{"formula": "amorphous ternary oxide containing indium and zinc in a mole ratio of 2 to 1", "case": "O atom (bonded to 4 In; 3.98 Å from the defect) at interstitial H (charge +1; as a hydroxyl; nearest metals Zn at 2.4 Å, In at 2.6 Å, Zn at 2.8 Å, In at 2.9 Å and In at 2.9 Å)", "xc": "DFT (r2SCAN)", "remark": "not checked against measurements; a learned potential made the glass; without the cell's charged background, about 0.2 eV higher per unit of positive charge; with the core hole its sign may differ", "initial-state O 1s binding-energy shift (relative to its element's mean in the defect-free film) [eV]": 0.38, "initial-state O 1s binding-energy shift (relative to the same atom without the defect) [eV]": 0.08}
{"formula": "amorphous Ga2O3", "case": "O atom (bonded to 3 Ga; 3.54 Å from the defect) at interstitial H (charge +1; as a hydroxyl; nearest metals Ga at 2.4 Å, Ga at 2.4 Å, Ga at 2.8 Å, Ga at 3.0 Å and Ga at 3.3 Å)", "xc": "DFT (r2SCAN)", "remark": "not checked against measurements; a learned potential made the glass; without the cell's charged background, about 0.2 eV higher per unit of positive charge; with the core hole its sign may differ", "initial-state O 1s binding-energy shift (relative to its element's mean in the defect-free film) [eV]": 0.30, "initial-state O 1s binding-energy shift (relative to the same atom without the defect) [eV]": 0.09}
{"formula": "amorphous ternary oxide containing gallium and zinc in a mole ratio of 2 to 1", "case": "O atom (bonded to 2 Ga and 1 Zn; 3.82 Å from the defect) at an O vacancy holding two H (charge +2; as one H on metal and a hydroxyl; the missing O was bonded to 2 Ga and 1 Zn; nearest metals Ga at 1.7 Å, Zn at 2.0 Å, Ga at 2.5 Å, Zn at 2.9 Å and Ga at 3.1 Å)", "xc": "DFT (r2SCAN)", "remark": "not checked against measurements; a learned potential made the glass; includes a lasting rearrangement of the glass; without the cell's charged background, about 0.2 eV higher per unit of positive charge; with the core hole its sign may differ", "initial-state O 1s binding-energy shift (relative to its element's mean in the defect-free film) [eV]": 0.24, "initial-state O 1s binding-energy shift (relative to the same atom without the defect) [eV]": 0.00}
{"formula": "amorphous In-Ga-Zn oxide (In:Ga:Zn = 1:3:6)", "case": "O atom (bonded to 2 In and 2 Zn; 3.80 Å from the defect) at an O vacancy holding one H (charge -1; as H on metal; the missing O was bonded to 3 In and 1 Zn; nearest metals In at 2.1 Å, Zn at 2.3 Å, In at 2.4 Å, In at 2.4 Å and In at 3.1 Å)", "xc": "DFT (r2SCAN)", "remark": "not checked against measurements; a learned potential made the glass; it may ionize in a larger cell; metals trap two of the electrons, and in HSE06 such forms are almost never as stable as charge +1; without the cell's charged background, about 0.2 eV higher per unit of positive charge; with the core hole its sign may differ", "initial-state O 1s binding-energy shift (relative to its element's mean in the defect-free film) [eV]": 0.08, "initial-state O 1s binding-energy shift (relative to the same atom without the defect) [eV]": -0.26}
{"formula": "amorphous ternary oxide containing indium and zinc in a mole ratio of 1 to 3", "case": "O atom (bonded to 2 In and 3 Zn; to 1 In and 3 Zn without the defect; 3.10 Å from the defect) at interstitial H (charge -1; as a hydroxyl; nearest metals Zn at 2.2 Å, Zn at 2.4 Å, Zn at 2.5 Å, Zn at 2.5 Å and Zn at 2.6 Å)", "xc": "DFT (r2SCAN)", "remark": "not checked against measurements; a learned potential made the glass; it may ionize in a larger cell; metals trap two of the electrons, and in HSE06 such forms are almost never as stable as charge +1; without the cell's charged background, about 0.2 eV higher per unit of positive charge; with the core hole its sign may differ", "initial-state O 1s binding-energy shift (relative to its element's mean in the defect-free film) [eV]": -0.27, "initial-state O 1s binding-energy shift (relative to the same atom without the defect) [eV]": -0.47}
{"formula": "amorphous In2O3", "case": "O atom (bonded to 4 In; 2.90 Å from the defect) at an O vacancy (charge +2; the missing O was bonded to 3 In; nearest metals In at 2.3 Å, In at 2.3 Å, In at 2.6 Å, In at 3.0 Å and In at 3.5 Å)", "xc": "DFT (r2SCAN)", "remark": "not checked against measurements; a learned potential made the glass; includes a lasting rearrangement of the glass; without the cell's charged background, about 0.2 eV higher per unit of positive charge; with the core hole its sign may differ", "initial-state O 1s binding-energy shift (relative to its element's mean in the defect-free film) [eV]": 0.34, "initial-state O 1s binding-energy shift (relative to the same atom without the defect) [eV]": 0.00}
{"formula": "amorphous ternary oxide containing indium and gallium in a mole ratio of 1 to 5", "case": "O atom (bonded to 3 Ga; 2.86 Å from the defect) at interstitial H (charge -1; as H on metal; nearest metals Ga at 1.5 Å, Ga at 2.7 Å, Ga at 2.8 Å, Ga at 2.9 Å and Ga at 3.1 Å)", "xc": "DFT (r2SCAN)", "remark": "not checked against measurements; a learned potential made the glass; usually not the lowest form at this charge; without the cell's charged background, about 0.2 eV higher per unit of positive charge; with the core hole its sign may differ", "initial-state O 1s binding-energy shift (relative to its element's mean in the defect-free film) [eV]": 0.06, "initial-state O 1s binding-energy shift (relative to the same atom without the defect) [eV]": 0.01}
{"formula": "a-In–Ga–Zn–O with cation ratio In:Ga:Zn = 2:1:3", "case": "O atom (bonded to 1 In, 2 Ga and 1 Zn; 2.94 Å from the defect) at interstitial H (charge +1; as a hydroxyl; nearest metals Zn at 2.4 Å, Zn at 2.5 Å, In at 2.5 Å, Ga at 2.7 Å and In at 2.7 Å)", "xc": "DFT (r2SCAN)", "remark": "not checked against measurements; a learned potential made the glass; includes a lasting rearrangement of the glass; without the cell's charged background, about 0.2 eV higher per unit of positive charge; with the core hole its sign may differ", "initial-state O 1s binding-energy shift (relative to its element's mean in the defect-free film) [eV]": 0.79, "initial-state O 1s binding-energy shift (relative to the same atom without the defect) [eV]": 0.12}
{"formula": "a-In–Ga–Zn–O with cation ratio In:Ga:Zn = 10:1:1", "case": "O atom (bonded to 2 In and 1 Ga; 2.02 Å from the defect) at interstitial H (charge -1; as a hydroxyl; nearest metals Ga at 2.7 Å, Zn at 2.7 Å, In at 2.8 Å, In at 3.0 Å and In at 3.2 Å)", "xc": "DFT (r2SCAN)", "remark": "not checked against measurements; a learned potential made the glass; it may ionize in a larger cell; metals trap two of the electrons, and in HSE06 such forms are almost never as stable as charge +1; includes a lasting rearrangement of the glass; without the cell's charged background, about 0.2 eV higher per unit of positive charge; with the core hole its sign may differ", "initial-state O 1s binding-energy shift (relative to its element's mean in the defect-free film) [eV]": -0.09, "initial-state O 1s binding-energy shift (relative to the same atom without the defect) [eV]": 0.23}
{"formula": "amorphous Ga-Zn oxide (Ga:Zn = 1:1)", "case": "O atom (bonded to 2 Ga and 1 Zn; 2.35 Å from the defect) at interstitial H (charge -1; as a hydroxyl; nearest metals Ga at 2.4 Å, Ga at 2.6 Å, Zn at 2.7 Å, Ga at 2.8 Å and Ga at 2.8 Å)", "xc": "DFT (r2SCAN)", "remark": "not checked against measurements; a learned potential made the glass; metals trap two of the electrons; without the cell's charged background, about 0.2 eV higher per unit of positive charge; with the core hole its sign may differ", "initial-state O 1s binding-energy shift (relative to its element's mean in the defect-free film) [eV]": 0.39, "initial-state O 1s binding-energy shift (relative to the same atom without the defect) [eV]": -0.13}
{"formula": "amorphous ternary oxide containing gallium and zinc in a mole ratio of 1 to 2", "case": "O atom (bonded to 4 Zn; 3.53 Å from the defect) at an O vacancy holding two H (charge 0; as two H on metals; the missing O was bonded to 1 Ga and 3 Zn; nearest metals Ga at 1.7 Å, Zn at 2.2 Å, Zn at 2.4 Å, Zn at 2.5 Å and Zn at 3.3 Å)", "xc": "DFT (r2SCAN)", "remark": "not checked against measurements; a learned potential made the glass; includes a lasting rearrangement of the glass; with the core hole its sign may differ", "initial-state O 1s binding-energy shift (relative to its element's mean in the defect-free film) [eV]": -0.09, "initial-state O 1s binding-energy shift (relative to the same atom without the defect) [eV]": -0.11}
{"formula": "a-In–Ga–Zn–O with cation ratio In:Ga:Zn = 2:1:1", "case": "O atom (bonded to 3 In; 3.33 Å from the defect) at two interstitial H from a split H2 (charge 0; as one H on metal and a hydroxyl; the metals nearest to either H are In at 1.7 Å, Zn at 2.5 Å, Ga at 2.6 Å, In at 2.6 Å and Ga at 3.0 Å)", "xc": "DFT (r2SCAN)", "remark": "not checked against measurements; a learned potential made the glass; the structure isn't a minimum in HSE06; with the core hole its sign may differ", "initial-state O 1s binding-energy shift (relative to its element's mean in the defect-free film) [eV]": -0.06, "initial-state O 1s binding-energy shift (relative to the same atom without the defect) [eV]": 0.25}
{"formula": "amorphous In-Zn oxide (In:Zn = 5:1)", "case": "O atom (bonded to 3 In; 3.71 Å from the defect) at an O vacancy holding one H (charge -1; as H on metal; the missing O was bonded to 3 In; nearest metals In at 1.7 Å, In at 1.9 Å, In at 2.3 Å, Zn at 3.0 Å and In at 3.8 Å)", "xc": "DFT (r2SCAN)", "remark": "not checked against measurements; a learned potential made the glass; it may ionize in a larger cell; metals trap two of the electrons, and in HSE06 such forms are almost never as stable as charge +1; without the cell's charged background, about 0.2 eV higher per unit of positive charge; with the core hole its sign may differ", "initial-state O 1s binding-energy shift (relative to its element's mean in the defect-free film) [eV]": -0.14, "initial-state O 1s binding-energy shift (relative to the same atom without the defect) [eV]": -0.31}
{"formula": "amorphous ternary oxide containing indium and zinc in a mole ratio of 1 to 2", "case": "O atom (bonded to 1 In and 3 Zn; 2.93 Å from the defect) at an O vacancy with one H 2.9 Å away (charge -1; as H on metal; the missing O was bonded to 1 In and 3 Zn; the metals nearest to the vacant site are Zn at 1.5 Å, Zn at 1.6 Å, Zn at 1.9 Å, In at 2.7 Å and In at 2.9 Å)", "xc": "DFT (r2SCAN)", "remark": "not checked against measurements; a learned potential made the glass; metals trap two of the electrons, and in HSE06 such forms are almost never as stable as charge +1; without the cell's charged background, about 0.2 eV higher per unit of positive charge; with the core hole its sign may differ", "initial-state O 1s binding-energy shift (relative to its element's mean in the defect-free film) [eV]": 0.08, "initial-state O 1s binding-energy shift (relative to the same atom without the defect) [eV]": -0.02}
{"formula": "amorphous ternary oxide containing indium and gallium in a mole ratio of 1 to 2", "case": "O atom (bonded to 1 In and 2 Ga; 2.65 Å from the defect) at interstitial H (charge +1; as a hydroxyl; nearest metals Ga at 2.2 Å, Ga at 2.4 Å, Ga at 2.7 Å, Ga at 2.7 Å and Ga at 2.8 Å)", "xc": "DFT (r2SCAN)", "remark": "not checked against measurements; a learned potential made the glass; includes a lasting rearrangement of the glass; without the cell's charged background, about 0.2 eV higher per unit of positive charge; with the core hole its sign may differ", "initial-state O 1s binding-energy shift (relative to its element's mean in the defect-free film) [eV]": 0.48, "initial-state O 1s binding-energy shift (relative to the same atom without the defect) [eV]": 0.01}
{"formula": "amorphous ternary oxide containing indium and gallium in a mole ratio of 2 to 1", "case": "O atom (bonded to 2 In and 2 Ga; to 1 In and 2 Ga without the defect; 3.27 Å from the defect) at interstitial H (charge -1; as a hydroxyl; nearest metals Ga at 2.5 Å, In at 2.5 Å, In at 2.9 Å, In at 2.9 Å and Ga at 2.9 Å)", "xc": "DFT (r2SCAN)", "remark": "not checked against measurements; a learned potential made the glass; metals trap two of the electrons, and in HSE06 such forms are almost never as stable as charge +1; includes a lasting rearrangement of the glass; without the cell's charged background, about 0.2 eV higher per unit of positive charge; with the core hole its sign may differ", "initial-state O 1s binding-energy shift (relative to its element's mean in the defect-free film) [eV]": 0.08, "initial-state O 1s binding-energy shift (relative to the same atom without the defect) [eV]": 0.21}
{"formula": "amorphous In-Ga-Zn oxide (In:Ga:Zn = 2:1:2)", "case": "O atom (bonded to 1 In, 1 Ga and 2 Zn; 2.91 Å from the defect) at interstitial H (charge -1; as H on metal; nearest metals In at 1.8 Å, Zn at 1.9 Å, Ga at 2.7 Å, Zn at 2.8 Å and In at 3.6 Å)", "xc": "DFT (r2SCAN)", "remark": "not checked against measurements; a learned potential made the glass; usually not the lowest form at this charge; includes a lasting rearrangement of the glass; without the cell's charged background, about 0.2 eV higher per unit of positive charge; with the core hole its sign may differ", "initial-state O 1s binding-energy shift (relative to its element's mean in the defect-free film) [eV]": 0.45, "initial-state O 1s binding-energy shift (relative to the same atom without the defect) [eV]": -0.04}
{"formula": "amorphous InGaZnO4", "case": "O atom (bonded to 1 Ga and 2 Zn; to 2 Ga and 2 Zn without the defect; 2.00 Å from the defect) at an O vacancy with one H 2.3 Å away (charge +1; as H on metal; the missing O was bonded to 1 In, 1 Ga and 2 Zn; the metals nearest to the vacant site are Ga at 2.0 Å, Zn at 2.2 Å, Zn at 2.4 Å, In at 3.0 Å and Ga at 3.1 Å)", "xc": "DFT (r2SCAN)", "remark": "not checked against measurements; a learned potential made the glass; without the cell's charged background, about 0.2 eV higher per unit of positive charge; with the core hole its sign may differ", "initial-state O 1s binding-energy shift (relative to its element's mean in the defect-free film) [eV]": -0.35, "initial-state O 1s binding-energy shift (relative to the same atom without the defect) [eV]": -0.19}
{"formula": "a-In–Ga–Zn–O with cation ratio In:Ga:Zn = 2:3:1", "case": "O atom (bonded to 1 In, 1 Ga and 1 Zn; 3.98 Å from the defect) at an O vacancy (charge +2; the missing O was bonded to 1 In and 2 Ga; nearest metals Ga at 2.4 Å, In at 2.5 Å, Ga at 3.4 Å, In at 3.4 Å and Ga at 3.4 Å)", "xc": "DFT (r2SCAN)", "remark": "not checked against measurements; a learned potential made the glass; includes a lasting rearrangement of the glass; without the cell's charged background, about 0.2 eV higher per unit of positive charge; with the core hole its sign may differ", "initial-state O 1s binding-energy shift (relative to its element's mean in the defect-free film) [eV]": 0.04, "initial-state O 1s binding-energy shift (relative to the same atom without the defect) [eV]": 0.03}
{"formula": "a-In–Ga–Zn–O with cation ratio In:Ga:Zn = 1:1:2", "case": "O atom (bonded to 1 In, 1 Ga and 2 Zn; 2.59 Å from the defect) at interstitial H (charge +1; as a hydroxyl; nearest metals Zn at 2.4 Å, In at 2.6 Å, In at 2.7 Å, Zn at 2.9 Å and Zn at 3.0 Å)", "xc": "DFT (r2SCAN)", "remark": "not checked against measurements; a learned potential made the glass; without the cell's charged background, about 0.2 eV higher per unit of positive charge; with the core hole its sign may differ", "initial-state O 1s binding-energy shift (relative to its element's mean in the defect-free film) [eV]": 0.47, "initial-state O 1s binding-energy shift (relative to the same atom without the defect) [eV]": 0.23}
{"formula": "amorphous In-Ga-Zn oxide (In:Ga:Zn = 3:2:1)", "case": "O atom (bonded to 2 In, 1 Ga and 1 Zn; 3.89 Å from the defect) at interstitial H (charge -1; as a hydroxyl; nearest metals Ga at 2.3 Å, Ga at 2.5 Å, In at 2.6 Å, In at 3.1 Å and In at 3.2 Å)", "xc": "DFT (r2SCAN)", "remark": "not checked against measurements; a learned potential made the glass; metals trap two of the electrons, and in HSE06 such forms are almost never as stable as charge +1; includes a lasting rearrangement of the glass; without the cell's charged background, about 0.2 eV higher per unit of positive charge; with the core hole its sign may differ", "initial-state O 1s binding-energy shift (relative to its element's mean in the defect-free film) [eV]": 0.17, "initial-state O 1s binding-energy shift (relative to the same atom without the defect) [eV]": -0.06}
{"formula": "a-In–Ga–Zn–O with cation ratio In:Ga:Zn = 5:1:6", "case": "O atom (bonded to 4 In; 2.95 Å from the defect) at interstitial H (charge +1; as a hydroxyl; nearest metals In at 2.6 Å, In at 2.7 Å, In at 2.7 Å, Zn at 2.9 Å and Ga at 2.9 Å)", "xc": "DFT (r2SCAN)", "remark": "not checked against measurements; a learned potential made the glass; includes a lasting rearrangement of the glass; without the cell's charged background, about 0.2 eV higher per unit of positive charge; with the core hole its sign may differ", "initial-state O 1s binding-energy shift (relative to its element's mean in the defect-free film) [eV]": 0.13, "initial-state O 1s binding-energy shift (relative to the same atom without the defect) [eV]": 0.07}
{"formula": "amorphous ternary oxide containing indium and gallium in a mole ratio of 3 to 1", "case": "O atom (bonded to 4 In; 2.98 Å from the defect) at an O vacancy (charge 0; the missing O was bonded to 3 In; nearest metals In at 1.6 Å, In at 1.8 Å, In at 2.3 Å, Ga at 3.6 Å and In at 3.8 Å)", "xc": "DFT (r2SCAN)", "remark": "not checked against measurements; a learned potential made the glass; with the core hole its sign may differ", "initial-state O 1s binding-energy shift (relative to its element's mean in the defect-free film) [eV]": 0.34, "initial-state O 1s binding-energy shift (relative to the same atom without the defect) [eV]": -0.03}
{"formula": "a-In–Ga–Zn–O with cation ratio In:Ga:Zn = 1:2:1", "case": "O atom (bonded to 1 In, 1 Ga and 1 Zn; 3.26 Å from the defect) at an O vacancy holding one H (charge +1; as H on metal; the missing O was bonded to 1 In, 1 Ga and 1 Zn; nearest metals Ga at 1.8 Å, Zn at 2.3 Å, In at 2.6 Å, Ga at 3.2 Å and Zn at 3.3 Å)", "xc": "DFT (r2SCAN)", "remark": "not checked against measurements; a learned potential made the glass; without the cell's charged background, about 0.2 eV higher per unit of positive charge; with the core hole its sign may differ", "initial-state O 1s binding-energy shift (relative to its element's mean in the defect-free film) [eV]": 0.19, "initial-state O 1s binding-energy shift (relative to the same atom without the defect) [eV]": 0.23}